[r²SCAN+rVV10] ScAgBi2 in P4/nmm, tetragonal: shear modulus = 22.9 GPa, Young's modulus = 61.8 GPa, Poisson ratio = 0.35, density = 9.76 g/cm³, hydrostatic bulk modulus = 67.8 GPa, universal anisotropy index = 0.42
[HSE] K4W2OCl10 in I4/mmm: sizes of the largest moments within atomic spheres (W) = 0.79 μB, sizes of the largest moments within atomic spheres (O) = 0.20 μB
[r²SCAN+U+rVV10] MgMn3I8 in R-3m, rhombohedral: electron mass (in the ab plane) = 0.96 m_e
[r²SCAN+rVV10] RbScSiSe4 in P21/m, monoclinic: formation energy = -1.30 eV per atom
[r²SCAN+rVV10] CsKTiSe3 in C2/m: nearest neighbours (Ti–Se) = 2.32 Å, nearest neighbours (K–Se) = 3.26 Å, nearest neighbours (Cs–Se) = 3.61 Å
[r²SCAN] FeRhSi in P4/nmm, tetragonal: nearest neighbours (Rh–Si) = 2.34 Å, nearest neighbours (Fe–Si) = 2.45 Å
[r²SCAN] CaRuN3 in P2/m, monoclinic: elastic constant (C46) = -11.7 GPa
[r²SCAN+rVV10] LaYSbTe in R3m, rhombohedral: colour CIELAB (L*) = 62, colour CIELAB (a*) = -4, colour CIELAB (b*) = -5, colour CIELAB (C*) = 7
[r²SCAN] YCoIrB2 in I-4m2, tetragonal: mean Bader basin volume (Y) = 14.1 Å³, mean Bader basin volume (Co) = 11.4 Å³, mean Bader basin volume (Ir) = 18.4 Å³, mean Bader basin volume (B) = 10.5 Å³
[r²SCAN] ordered FeSb1.5As0.5 in Pm, monoclinic: states at the Fermi level = 0.29 per eV per atom
[r²SCAN] Zr6NiP2 in P-62m: volume = 18.7 Å³ per atom
[r²SCAN] Ca3Zn4Sn4 in Immm: colour CIELAB (L*) = 82, colour CIELAB (a*) = 0.00, colour CIELAB (b*) = -2, colour CIELAB (C*) = 2
[r²SCAN+rVV10] MgHF3 in P21/m, monoclinic: mean electron effective mass = 0.56 electron masses
[r²SCAN+rVV10] La8Bi5Te in I-4: electrons per atom (filled shells, Bi 6p) = 3.6, band centre from the Fermi level (filled shells, Bi 6p) = -2.49 eV, electrons per atom (filled shells, Te 5s) = 1.6, band centre from the Fermi level (filled shells, Te 5s) = -12.15 eV, electrons per atom (filled shells, Te 5p) = 4.3, band centre from the Fermi level (filled shells, Te 5p) = -4.05 eV
[r²SCAN] Bi3O2F5 in Pnma, orthorhombic: electrons per atom (filled shells, Bi 6s) = 1.8, band centre from the valence band top (filled shells, Bi 6s) = -7.59 eV, electrons per atom (filled shells, Bi 6p) = 1.1, band centre from the valence band top (filled shells, Bi 6p) = -3.67 eV, electrons per atom (filled shells, O 2p) = 5.0, band centre from the valence band top (filled shells, O 2p) = -2.03 eV
[r²SCAN+rVV10] C14H14Cl2Sn in C2/c: electron density of states mass = 2.7 m_e, effective density of conduction states at 300 K = 1.1e+20 per cm³, distance to the next conduction band = 0.07 eV, hole mass = 1.4 m_e, hole density of states mass = 3.6 m_e, effective density of valence states at 300 K = 1.7e+20 per cm³
[r²SCAN] La2Pd2Au in P4/mbm, tetragonal: resistivity times mean free path along worst axis = 16.2 ×10⁻¹⁶ Ω m²
[r²SCAN] LaAu2Si2 in I4/mmm: electrons per atom (filled shells, Si 3p) = 3.0, band centre from the Fermi level (filled shells, Si 3p) = -3.86 eV
[r²SCAN] Ba2Pd6ZnAs in C2/m, monoclinic: interband ε2 (3 eV) = 11, interband ε2 (5 eV) = 4.7
[r²SCAN+rVV10] Ag2AsSe2S in Cmc21, orthorhombic: formation energy = -0.05 eV per atom
[r²SCAN] Ti5Ta5Nb2 in P-1: elastic constant (C11) = 232 GPa, elastic constant (C12) = 106 GPa, elastic constant (C13) = 114 GPa, elastic constant (C22) = 214 GPa, elastic constant (C23) = 137 GPa, elastic constant (C33) = 215 GPa
[r²SCAN] Ti3MoIr2 in Cmmm, orthorhombic: elastic constant (C44) = 95.1 GPa, elastic constant (C55) = 98.1 GPa, elastic constant (C66) = 148 GPa
[r²SCAN+rVV10] C26H40O2 in P-1, triclinic: distance to the next valence band = 1.03 eV
[r²SCAN] SrCo2P2N in I4/mmm: site moments (Co) = 0.35 μB